Simulation summary

β-Ni2P2O7, (11-1) surface plane, half a plane of O termination above half a plane of O and P, from the bulk band edges by HSE06 hybrid DFT => ionization potential (IP) 10.37 eV